DFT results

PBEsol run on Cu2 Mg1 (space group P63/mmc, #194), neutral Vac_{Mg} defect, Cu-rich limit, 36-atom supercell (remark: doubtful) finished: formation energy = 1.55 eV